cubic BN(110)/orthorhombic PtO₂(010) / r²SCAN+rVV10 / work of separation W_sep 1.88 J/m2 / shortest distance across the interface 1.38 Å / interfacial dipole energy -0.907 eV
cubic Al(100) on a tetragonal ZnGa₂Te₄(100) substrate / r²SCAN+rVV10 with HSE06 band edges (remark: this method failed a lab check: a barrier's change between two metals on one substrate) / E_c − E_F at the interface 0.675 eV / E_F − E_v at the interface 0.864 eV
P63/mmc Re(0001) on P212121 ZnO2H2(010) / r²SCAN+rVV10 (remark: this method failed a lab check: work of separation) / work of separation W_sep 1.59 J/m2
rhombohedral Sr₂NBr(0001)/cubic GaAs(111)B, fit 2 / r²SCAN+rVV10 / work of separation W_sep 0.391 J/m2 / shortest distance across the interface 2.61 Å / interfacial dipole energy -0.199 eV
ZrSc₅N₄ (C2/m, no. 12) / r2SCAN meta-GGA / bulk elastic modulus 150 GPa
tetragonal Ca₄Bi₂O(001)/rhombohedral MgAl₂Se₄(0001), fit 2 / r²SCAN+rVV10 with HSE06 band edges / E_v(Ca₄Bi₂O) - E_v(MgAl₂Se₄) 1.90 eV / E_c(Ca₄Bi₂O) - E_c(MgAl₂Se₄) 0.865 eV
Be/AlAs(110) metal-semiconductor junction / r2SCAN meta-GGA / interfacial energy γ 1.78 J/m2
P4/mmm NbRu(110) on P63/mmc WSe2(0001) / r²SCAN+rVV10 (remark: this method failed a lab check: work of separation) / work of separation W_sep 1.14 J/m2